Simulation summary

crystal & symmetry & case & method & remark & result \\
\hline
Ir(C2H4)2(acac) adsorbed on Ir(211) precovered with 5.5 H per nm² & - & 1.82 nm² cell, acac: acetylacetonate & r2SCAN+rVV10//rev-vdW-DF2 & the same calculation in rev-vdW-DF2 missed its lab check on clean surfaces & adsorbate binding energy (negative = attractive) -2.62 eV \\
Al3Ir & P63/mmc & - & PBEsol on rescaled r2SCAN geometries & not checked against measurements & bulk ballistic conductance per unit area along [21̄1̄0] at room temperature 0.268 ×10¹⁵ S/m² \\
reaction MoH2Cp2* → MoH2(Cp)* + (Cp)* on Si-terminated Mo5Si3(110) & - & - & r2SCAN+rVV10//rev-vdW-DF2 & this method puts whole depositions too far uphill & reaction energy with each species adsorbed separately -1.53 eV \\
bond-breaking step HCOOH* → COOH* + H* on chlorine-precovered molybdenum (321), 7.2 Cl nm⁻² & - & surface cell area 1.11 nm² & harmonic transition-state theory on r2SCAN+rVV10//rev-vdW-DF2 & the same calculation in rev-vdW-DF2 missed its lab check on clean surfaces' barriers; the barrier may be too high, as the path starts above the reactants' lowest state; any barrier to entering the layer is left out & log10(sr) at 300 °C, with sr the reactive sticking coefficient without blocking by the layer 0.0 \\
the aqueous cleavage of the Al-N bond of Al(OH)2(H2O)-NH2 (a cluster model of AlN) by OH⁻ & - & 3 further explicit waters, etchant at 1 mol/L, hydrolysis & B3LYP-D4/C-PCM & this method missed its lab check; the metal has fewer neighbors than in many solids, so may react far more easily than its film; the metal may hold too few waters; ωB97M-V's barriers on metals are below measured ones & Gibbs energy change at 25 °C on going from the structure at the foot of the ωB97M-V barrier to the one at its top 1.5 kJ/mol \\
a-InGaZnO (In:Ga:Zn = 3:1:1) & - & O atom (bonded to 3 In at 2.01 to 2.19 Å), defect-free, melt-quenched sample 8 & r2SCAN with semicore states & such values missed their lab check; a learned potential made the glass & NQCC C_Q for ¹⁷O 6.23 MHz \\
amorphous TiSi₂O₆ with one added Co atom & - & total charge +2, sample mean over the set of cells & DFT (r2SCAN) & a learned potential made the glass & QTAIM charge of Co at the transition state of migration 1.36 e; net spin moment at the migration saddle point 3 μB; dNN(Co) at the migration transition state 1.81 Å; strain energy of the glass at the transition state of migration 3.20 eV \\
heavily doped Ge (Fd-3m) with Ti substituting for 1.56% of the host atoms (6.8×10²⁰ cm⁻³) & - & periodic arrangement of neutral dopant atoms, undoped bulk r2SCAN cell dimensions, without spin-orbit coupling, E_CBM evaluated at L & LAK on r2SCAN geometries & the same calculation in HSE06 missed its lab check; other states lie between the host-like edges & calculated Δ(EC − EV) on doping for the host-like band edges 0.208 eV \\
hexagonal Al3 Y1 & P6₃/mmc, no. 194 & Cᵢ-v(Al) associate & RPBE & not checked against measurements; probably only metastable against splitting into two defects & formation energy relative to the most stable C site in the extreme Al-rich limit, where a native defect has zero formation energy 2.07 eV; formation energy relative to the most stable C site in the extreme Y-rich limit, where a native defect has zero formation energy 1.04 eV; defect formation energy relative to the lowest-energy C site, with chemical potentials halfway between their extremes 1.55 eV \\
[Sn(C₃H₄N₂)(H₂O)₃]²⁺(aq) + C₃H₄N₂(aq) ⇌ [Sn(C₃H₄N₂)₂(H₂O)₂]²⁺(aq) + H₂O & - & ligand, in any protonation state: imidazole & ωB97M-V/SMD//B3LYP-D4 with 12 explicit outer waters & this method missed its lab check; the method's mean absolute error on like measurements is 2.5 log units & lg K for complex formation at 25 °C 5.3; ΔG°_rxn(25 °C) -30.1 kJ/mol \\
a single Fe adatom on Ru(0001), with a full layer of H in fcc hollows & - & - & transition-state theory on rev-vdW-DF2 with r2SCAN+rVV10's prefactor & the same calculation in r2SCAN+rVV10 missed its lab check on barriers & Γ_hop per path in the easiest direction at 25 °C 150000 s⁻¹; Γ_hop per path in the easiest direction at 100 °C 4.6e+06 s⁻¹; Γ_hop per path in the easiest direction at 250 °C 2.3e+08 s⁻¹; Γ_hop per path in the easiest direction at 400 °C 2e+09 s⁻¹ \\
single Nb adatom on θ-TaN(0001), with a full layer of NH in the places of the next N & - & - & transition-state theory on RPBE & the same calculation in r2SCAN+rVV10 missed its lab check on barriers; the adatom is metastable, as it's lower once it enters or rearranges the surface; it has partly or wholly broken a bond of the surface; an idealized termination; the prefactor is assumed, and may be tenfold off & Γ_hop per path in the easiest direction at 25 °C 2e-20 s⁻¹; Γ_hop per path in the easiest direction at 100 °C 8.6e-14 s⁻¹; Γ_hop per path in the easiest direction at 250 °C 3.3e-06 s⁻¹; Γ_hop per path in the easiest direction at 400 °C 0.057 s⁻¹ \\
OH-covered a-SiO₂ with 4.1 OH sites per nm² & - & reaction (O)2ZrCl2* + H2O → (O)2ZrCl(OH)* + HCl (co-reactant's ligand exchange; following O-H* + ZrCl4 → O-ZrCl3* + HCl and then O-H* + O-ZrCl3* → (O)2ZrCl2* + HCl; the grafted Zr is bonded to two O and one OH of the surface), 1.45 nm² supercell & transition-state theory on HSE06-D3(BJ)//r2SCAN+rVV10 with a ωB97M-V cluster correction & r2SCAN+rVV10 missed its lab check on barriers; one patch of a glass that a learned potential made; the products lie above the transition state & log10 of the gas-surface reaction rate per available site (s⁻¹) at a reactant partial pressure of 1 Torr and 300 °C 2.3; log10 of the gas-surface reaction rate per available site (s⁻¹) at a reactant partial pressure of 1 Torr and 400 °C 2.2; log10 of the rate constant (s⁻¹) for reaction from the adsorbed state at 100 °C -0.4; log10 of the rate constant (s⁻¹) for reaction from the adsorbed state at 200 °C 2.1; log10 of the rate constant (s⁻¹) for reaction from the adsorbed state at 300 °C 3.8; log10 of the rate constant (s⁻¹) for reaction from the adsorbed state at 400 °C 5.0 \\
hydroxylated (0001) surface of hexagonal La₂O₃ with 10.0 OH groups per nm² & - & reaction O-AlEt2* + H2O → O-AlEt(OH)* + C2H6 (co-reactant's ligand exchange; following O-H* + AlEt3 → O-AlEt2* + C2H6; the grafted Al is bonded to one O and one OH of the surface), 1.20 nm² surface cell & HSE06-D3(BJ)//r2SCAN+rVV10 & r2SCAN+rVV10 missed its lab check on barriers; a higher saddle may lie on the way; the barrier may be largely the molecule's release from another site; the saddle covers only a later part of the step & energy barrier measured from the adsorbed state 1.17 eV; apparent activation energy (TS relative to the separated reactants) 0.44 eV \\
reaction Rh(CH2CHCHCH2)(Cp)* → Rh(cyclo[CCHCHCHCH])(CH2CHCHCH2)* + H* on Rh(111) precovered with 7.6 CO per nm² & - & surface cell area 1.57 nm² & harmonic transition-state theory on rev-vdW-DF2 & this method missed its lab check on clean surfaces' barriers; an adsorbate's ring lies on the surface, and has nearly left its metal; the barrier may be too low, as DFT didn't follow the whole path; may be too fast, as any rise to the separated fragments isn't counted & log10 of the forward rate coefficient in s⁻¹ at 200 °C 5.8; log10 of the forward rate coefficient in s⁻¹ at 300 °C 7.1; log10 of the forward rate coefficient in s⁻¹ at 400 °C 8.0 \\
monoclinic zirconium oxide & P2₁/c, no. 14 & Mg(Zr)-v(O) associate, charge +1, spin 1/2, on the O site with 3 Zr at a mean 2.09 Å, about C1 symmetry, nucleus: Zr with 7 O at 2.04 to 2.28 Å, 4.64 Å from the atom with the most spin & DD-PBE0 on HSE06 geometries & this charge is never the stable one; the isotropic part is numerically unsure by about 3 MHz; the isotropic part lacks core polarization & isotropic hyperfine parameter a for zirconium-91 -2.88 MHz \\
adsorbed iron cluster of 6 atoms on clean AlN(101̄0) & - & minimum-energy configuration found, non-reacted with the surface & HSE06+D3(BJ)//r2SCAN+rVV10 & the same calculation in r2SCAN+rVV10 missed its lab check; a larger cell may hold a lower, longer shape; the flat form isn't level & binding energy per atom relative to isolated adatoms (positive = bound) 0.34 eV; per-atom atomization energy of the supported cluster, to free atoms and the bare surface 2.79 eV; binding energy relative to separate adsorbed clusters of 4 and 2 atoms (positive if bound) 0.99 eV \\
gaseous WO2(OtBu)2⁺ & - & doublet, cation of: bis(tert-butoxo)dioxotungsten & ωB97X-D3(BJ) & - & zero-point vibrational energy (ZPVE) 7.037 eV \\
ordered Hf₀.₅Zr₀.₅O₂ & Pc, no. 7 & point defect Oᵢ, overall spin moment 1 μB when the defect charge is -1, 0 μB when it is -2 & hybrid DFT (HSE06) & one charge is never the lowest (negative U); such energies were too low in their lab check & vertical emission energy for radiative capture of an electron by the defect in charge state -1 2.02 eV; E_abs for electron photoemission to the conduction band from q = -2 (vertical) 5.33 eV \\
monoclinic hafnium dioxide & P2₁/c, no. 14 & Sc(Hf)-Zr(Hf) associate, charge 0, spin 1/2, about C1 symmetry, nucleus: Hf with 7 O at 2.04 to 2.23 Å, 2.23 Å from the atom with the most spin & PBEsol on HSE06 geometries & the isotropic part lacks core polarization & isotropic hyperfine coupling constant of ¹⁷⁷Hf -10.7 MHz; ¹⁷⁷Hf anisotropic hyperfine parameter b (A∥ = a + 2b) -0.36 MHz \\
cubic TiN (titanium mononitride) & Fm3̄m, no. 225 & decohesion at a (100) layer of phosphorus atoms substituting for nitrogen, P coverage 2.79 nm⁻², i.e. 1 per 4 surface primitive cells, neutral supercell, 2.12 Å interplanar spacing at the cut, both fracture faces terminated by Ti and N & PBEsol on rescaled r2SCAN geometries & not checked against measurements & change in work of separation per P solute atom vs. the undoped crystal, without surface relaxation -1.12 eV; maximum traction under rigid separation (estimated at the r2SCAN peak-traction opening) 29.0 GPa; relative shift of the maximum traction from the pure-crystal value, estimated at the opening of maximum traction in r2SCAN -13.6 % \\
aqueous-phase oxidation of In(OH)₂(H₂O)-AsH₂ (a model cluster for InAs) with Br₂ at the In-As bond & - & stepwise oxidation mechanism, 3 additional explicit waters, etchant concentration 1 mol/L & ωB97M-V/C-PCM//B3LYP-D4 & this method missed its lab check; rough, as its top isn't a saddle; the metal has fewer neighbors than in many solids, so may react far more easily than its film; the metal may hold too few waters; ωB97M-V's barriers on metals are below measured ones & ΔG‡(25 °C, largest rise from reactants or any earlier minimum) 1.2 kJ/mol; log10 of the reaction rate per bond in 1/s from the Eyring equation at 25 °C with 1 M etchant 12.6 \\
Mg diffusion along the coincidence interface of Cu(111) with two sheets of graphene & - & matched at 12:13 surface cells, rotated by 16.1°, graphene strained by -1.5% and -1.5% & r2SCAN+rVV10 & the same calculation in r2SCAN missed its lab check; an idealized interface & activation energy Q for diffusion parallel to [1̄01], incl. any defect formation 0.98 eV; activation energy Q for diffusion parallel to [12̄1], incl. any defect formation 0.98 eV; activation energy in the easiest direction minus the bulk value -0.93 eV; activation energy in the easiest direction minus the bulk value, plus the segregation energy -1.46 eV \\
TaP & I41md & free-standing 1.2 nm diameter [100] nanowire, 24 atoms per repeat, as Ta12P12 & RPBE on rescaled r2SCAN geometries & functionals differ widely on its moments; another spin state competes & maximum atomic magnetic moment 0.30 μB; lowest signed atom-resolved magnetic moment (positive along the largest moment) -0.29 μB; sum of local magnetic moments per 24-atom cell 0.04 μB \\
cuprite (dicopper oxide) & - & Cl(O)-Hᵢ associate, charge -2, atom: O with 5 Cu at 1.86 to 2.34 Å, part of the defect & PBEsol ΔSCF on r2SCAN geometries & such values missed their lab check & O 1s XPS chemical shift relative to the defect-free host -2.42 eV \\
CH₃C(C)NC(CH₂)NC(CH₂)CH₂* → CH₃C(C)NCCH₂* + CH₂C(CH₂)N* on the Al/Cu-terminated η2-CuAl(001) surface, indexed with b < c < a & - & - & rev-vdW-DF2 & - & r(C···N) of the scissile bond in the transition structure 2.21 Å; rigid-slab imaginary frequency at the first-order saddle point, given as a positive number 217 cm⁻¹; net Bader charge on the adsorbate in the activated complex -3.63 e; ZPE difference between transition state and initial state -0.12 eV \\
amorphous In-Ga-Zn oxide (In:Ga:Zn = 1:3:2) & - & O atom (bonded to 2 Ga and 1 Zn; 3.41 Å from the defect) at an O vacancy with one H 3.9 Å away (charge -1; as H on metal; the missing O was bonded to 2 Ga and 1 Zn; the metals nearest to the vacant site are Zn at 1.2 Å, Ga at 1.8 Å, Ga at 2.2 Å, Zn at 3.1 Å and Zn at 3.6 Å) & DFT (r2SCAN) & such values missed their lab check; a learned potential made the glass; metals trap two of the electrons, and in HSE06 such forms are almost never as stable as charge +1; includes a lasting rearrangement of the glass & NQCC C_Q for ¹⁷O 4.92 MHz; EFG asymmetry parameter η 0.50 \\
wurtzite InN & P63mc & vacancy on N's site, charge +1 & DFT (PBEsol) & a lower structure may have been missed; this charge state may not be the stable one & vacancy–In distance (3 nearest In atoms) 2.14 Å; distance from the vacancy site to the 4th closest In atom 2.16 Å \\
tetragonal SrTiO3 & I4/mcm & Ag on Ti's site, net spin 1 μB at charge -2 and 0 μB at charge -3 & HISS & depends on the cell's size; may include a distortion of the host itself & ΔQ in the one-dimensional configuration coordinate diagram (-2/-3) 4.11 amu^½ Å; maximum displacement of any atom between the q = -2 and q = -3 geometries 0.30 Å \\
monolayer of SnTe isostructural with SnS & - & under +2% uniaxial strain along the zigzag direction, armchair lattice constant fixed, relaxed from a polar initial structure & DFT (LDA) & not checked against measurements; it has no polar well & calculated E_gap 0.41 eV \\
polar orthorhombic (Pca21) HfO2 with S on 6.25% of the anion sites & - & stress-free, Hf32O60S4 cell & DFT (r2SCAN) & not checked against measurements & unit-cell dimension a 5.300 Å; unit-cell parameter b 5.115 Å; c 5.083 Å \\
OH-covered bixbyite Y₂O₃(111), bridging OH site density 3.1 per nm² & - & reaction O-H* + Y(EtCp)3 → O-Y(EtCp)2* + EtCpH (first ligand exchange), 1.94 nm² surface cell & r2SCAN+rVV10 & not checked against measurements & energy of reaction between isolated reactants and isolated products -0.39 eV; reaction energy ΔE, separated reactants → separated products, at the most favorable site found -0.95 eV; reaction energy excluding product desorption (separated reactants to adsorbed products) -1.47 eV; energy of desorption of the gaseous product 1.08 eV \\